## non-crystalline InGaZnO₄ formed by cooling at 270 kelvin per picosecond, O atom (bonded to 3 In and 1 Ga; 2.60 Å from the defect) at interstitial H (charge -1; as H on metal; nearest metals Ga at 1.7 Å, Ga at 1.8 Å, Ga at 2.5 Å, In at 2.8 Å and Ga at 3.2 Å)
HSE06 on r2SCAN geometries results
remark: such values missed their lab check; a learned potential made the glass; usually not the lowest form at this charge; includes a lasting rearrangement of the glass
C_Q (e²qQ/h) of ¹⁷O: -2.56 MHz